| formula | space group | theory | V/N [Å3/atom] |
|---|---|---|---|
| SnInAu2Sb2 | R3m | PET-OMat-S (machine-learned potential) | 26.3 |